DFT results

| crystal | symmetry | functional | result |
|---|---|---|---|
| CaHf3N4 | Pm-3m | DFT-r2SCAN | density 10.93 g/cm³; energy above competing phases 95 meV/atom; cohesive energy 6.82 eV/atom; states at Fermi level 0.18 per eV per atom |
| As3Te2 | R-3m | optB86b-vdW | density 6.52 g/cm³; energy above competing phases 94 meV/atom; states at Fermi level 0.60 per eV per atom |
| HfVN3 | C2/c | DFT-r2SCAN | density 7.67 g/cm³; cohesive energy 6.40 eV/atom |
| Ti2Nb2C3Cl2 | R-3m | vdW-DF3-opt2 | density 5.37 g/cm³; energy above competing phases 3 meV/atom; states at Fermi level 0.42 per eV per atom |